Calculated properties

- MgMo3S4(010) surface [P-1, #2]: DFT-r2SCAN surface formation energy 0.4 J m-2
- Ga2PbTe [I-42d], (001) surface: r²SCAN+rVV10 surface formation energy 0.6 J m-2
- Hf2TiO6 [P42/mnm], (110) surface: r²SCAN+rVV10 surface formation energy 1.2 J m-2
- Te2SO7(010) surface [Pmn21, #31]: r²SCAN+rVV10 surface formation energy 0.4 J m-2
- Ti3RhC2 [P63/mmc], (10-10) surface: DFT-r2SCAN surface formation energy 2.1 J m-2
- Hf2ZnN(10-10) surface [P63/mmc, #194]: DFT-r2SCAN surface formation energy 1.7 J m-2
- AgCd2InS4(010) surface [Cm, #8]: DFT-r2SCAN surface formation energy 0.4 J m-2
- Ag2HgGeTe3S [Cm], (010) surface: DFT-r2SCAN surface formation energy 0.3 J m-2
- Cd2Zn(100) surface [Fm-3m, #225]: DFT-r2SCAN surface formation energy 0.5 J m-2
- Ca3Sn5(110) surface [Cmcm, #63]: DFT-r2SCAN surface formation energy 0.5 J m-2
- Pd13Te3 [Fd-3m], (111) surface: DFT-r2SCAN surface formation energy 1.2 J m-2
- MnV2O5(023) surface [Cmcm, #63]: DFT-r2SCAN (remark: perhaps lowered by a distortion) surface formation energy 0.9 J m-2
- LiSrAs(100) surface [Pnma, #62]: DFT-r2SCAN surface formation energy 0.8 J m-2
- Mg3Hg2Se5 [C2], (30-2) surface: DFT-r2SCAN surface formation energy 0.4 J m-2
- Dy3CuO(130) surface [Cmcm, #63]: DFT-r2SCAN surface formation energy 1.1 J m-2
- ScTi4N5(001) surface [I4/m, #87]: DFT-r2SCAN surface formation energy 1.4 J m-2
- ordered Hf0.5Zr0.5O2(11-1) surface [P21/c, #14]: DFT-r2SCAN surface formation energy 1.3 J m-2
- eitelite Na2Mg(CO3)2(01-18) surface: DFT-r2SCAN surface formation energy 0.4 J m-2
- TlAgHgSe3(51-2) surface [Cm, #8]: r²SCAN+rVV10 surface formation energy 0.4 J m-2
- Fe4RhSi [P4/mmm], (102) surface: DFT-r2SCAN surface formation energy 2.4 J m-2
- Li4Ba3As4(121) surface [Immm, #71]: DFT-r2SCAN surface formation energy 0.6 J m-2
- Ni7PdSi8(011) surface [P-1, #2], nonmagnetic calculation: DFT-r2SCAN surface formation energy 1.8 J m-2
- Y4Se7(201) surface [P-42m, #111]: r²SCAN+rVV10 surface formation energy 0.7 J m-2
- ZnAlSbTe(01-15) surface [R3m, #160]: r²SCAN+rVV10 (remark: may be polar) surface formation energy 0.8 J m-2